Relaxed structures from a DFT study of the aqueous equilibrium [As(C2H4NO2)(OH)5]⁻ ⇌ [AsO3(C2H4NO2)]²⁻ + 2 H2O + H⁺; ligand, in any protonation state: glycinate

They can include metastable forms and fragments. Learned potentials proposed many of the starting structures.

A dissolved species (1 As, 2 C, 4 H, 1 N and 5 O atoms, charge -2, singlet), relaxed in B3LYP-D4 in a continuum of water:
13
pbc="F F F"
As -0.95 1.911 -0.249
N 0.007 0.298 0.519
C 0.145 -0.869 -0.378
C 1.086 -1.953 0.174
O 1.144 -3.013 -0.502
O 1.728 -1.701 1.226
H 0.937 0.614 0.823
H -0.489 0.032 1.378
H -0.852 -1.294 -0.554
H 0.54 -0.52 -1.343
O 0.095 2.35 -1.479
O -0.978 2.903 1.098
O -2.411 1.244 -0.713

A dissolved species (1 As, 2 C, 4 H, 1 N and 5 O atoms, charge -2, singlet), relaxed in B3LYP-D4 in a continuum of water:
13
pbc="F F F"
As -1.756 0.751 0.456
N 0.259 0.559 0.539
C 0.808 -0.766 0.167
C 1.2 -0.808 -1.32
O 1.302 0.294 -1.92
O 1.422 -1.948 -1.801
H 0.657 1.253 -0.112
H 0.537 0.827 1.489
H 1.714 -0.959 0.761
H 0.078 -1.553 0.395
O -2.106 0.088 -1.038
O -1.9 2.412 0.596
O -2.217 -0.151 1.788

A dissolved species with 12 outer waters (1 As, 2 C, 28 H, 1 N and 17 O atoms, charge -2, singlet), relaxed in B3LYP-D4 in a continuum of water:
49
pbc="F F F"
As -0.724 0.031 0.588
N 1.239 -0.063 0.811
C 1.906 -1.22 0.166
C 2.092 -1.064 -1.347
O 2.33 0.091 -1.796
O 2.049 -2.118 -2.033
H 1.645 0.833 0.48
H 1.424 -0.101 1.842
H 2.91 -1.321 0.609
H 1.34 -2.13 0.392
O -0.99 -0.551 -0.956
O -1.04 1.665 0.806
O -1.264 -0.975 1.817
O 1.844 -0.28 3.572
H 2.38 0.464 3.884
H 0.945 -0.128 3.955
O -1.106 0.674 -3.341
H -1.019 0.308 -2.422
H -0.182 0.774 -3.667
O 2.488 2.416 -0.371
H 2.533 1.651 -0.987
H 1.637 2.858 -0.598
O -0.042 3.415 -0.946
H -0.227 4.291 -0.578
H -0.461 2.77 -0.309
O -3.925 -0.823 2.53
H -3.834 -0.61 3.482
H -2.991 -0.872 2.214
O -0.552 -3.183 -1.486
H -0.803 -2.257 -1.244
H 0.395 -3.076 -1.703
O -1.523 -1.715 -4.62
H -1.877 -1.537 -5.504
H -1.458 -0.824 -4.186
O 1.537 0.7 -4.324
H 1.911 0.528 -3.424
H 1.471 -0.209 -4.69
O -0.802 0.123 4.234
H -0.791 1.085 4.009
H -1 -0.308 3.356
O -3.34 -0.157 5.252
H -2.389 -0.072 4.989
H -3.371 -0.932 5.832
O -0.759 2.698 3.25
H -0.834 2.333 2.323
H 0.127 3.086 3.296
O 1.266 -2.093 -4.71
H 1.553 -2.119 -3.768
H 0.283 -2.056 -4.679
